Within GGA-PBEsol, CdCsI₂Br [Pmm2] is found to have an energy relative to the Pmmm order of 12.55 meV/atom.
CuCoFe₂ [I4/mmm] was studied in WC (remark: doubtful: it includes the strain energy of another functional's geometry), where its energy relative to the Pmmm order equals -14.34 meV/atom.
AlIn₃Sc₂N₆ [Fmmm] (Fmmm atomic arrangement with 50% mixed pairs) was studied in GGA-PBEsol (remark: doubtful: it includes the strain energy of another functional's geometry), where its energy relative to the Pmmm order equals -6.099 meV/atom.
CdMg₃F₈ [Cmcm] was studied in GGA-PBEsol, where its energy relative to the Pmmm order equals -20.22 meV/atom.
Al₄NiCo₂Mn [Pmmm] (ordered P4/mmm structure) was studied in SevenNet-l3i5 (machine-learned potential), where its energy relative to the Pmmm order equals 3.297 meV/atom.
AlTi [Pmmm] (ordered P4/mmm structure) was studied in PET-OMat-S (machine-learned potential), where its energy relative to the Pmmm order equals -194.0 meV/atom.
Within optB88-vdW, PdPtFe₂ [Cmcm] (remark: doubtful: it includes the strain energy of another functional's geometry) is found to have an energy relative to the Pmmm order of 0.830 meV/atom.
Within RPBE, CsGeI₂Br [C2] (remark: doubtful: it includes the strain energy of another functional's geometry) is found to have an energy relative to the Pmmm order of 5.425 meV/atom.
Ti₅Hf₃N₈ [P4̄m2] was studied in BLYP (remark: doubtful: it includes the strain energy of another functional's geometry), where its energy relative to the Pmmm order equals -2.444 meV/atom.
Within TPSS, NbTi₂N₃ [Immm] (remark: doubtful: it includes the strain energy of another functional's geometry) is found to have an energy relative to the Pmmm order of -13.40 meV/atom.
Within r²SCAN, Co3Ni3Cd2N2 [P-4m2] (remark: doubtful: it includes the strain energy of another functional's geometry) is found to have an energy relative to the Pmmm order of -0.570 meV/atom.